First-principles data

PBE gives the Ni_{Co} defect in Co2MnGe (Fm-3m) (6.25% Ni doping) (remark: doubtful: the average over energy may be far from the value at the Fermi level itself, and can even change the other way) an electron spin polarization in an energy window around E_F of 50.13 %.

LDA gives a (1 1 0) slab of alpha-WSi2 (film 6.8 angstroms in thickness) an E_vac − E_F of 4.58 eV. In experiments on WSi2 (I4/mmm), the work function is 4.7 eV (300 K).

PET-MAD-S 1.6 (machine-learned potential) gives a (1 0 0) slab of ordered Ta0.5Nb0.5As0.5P0.5 (Imm2) (film 10.1 angstroms in thickness) a surface energy of 2.49 J/m2.

PET-OMat-S (machine-learned potential) predicts that SiSn (P63/mmc) (remark: doubtful: it relaxed to a cell whose proportions differ from the given one's by over 8%) has an average volume per atom of 23.3 Å3/atom.